Formula  Symmetry  Theory  Remark  Static permittivity  experimental value
MgP2  I4_122  DFT (PBEsol)  doubtful  12.7  -
rock salt potassium bromide  Fm-3m  DFT (PBEsol)  -  5.3  static permittivity 4.9 (B1, at 100 Hz to 10 GHz)